Calculated properties

Co at the Pd position in Li-Pd-Ga compound LiPdGa2 (Fm-3m, #225) (1-in-8 replacement) was studied in DFT-PBEsol, where its density of states within about 0.4 eV of the Fermi energy equals 0.269 states/eV per atom.

Within DFT (LDA), Bi at the Si position in thorium rhodium silicide (ThRh2Si2) (I4/mmm, #139) (1-in-10 replacement) is found to have a density of states within about 0.4 eV of the Fermi energy of 0.598 states/eV per atom.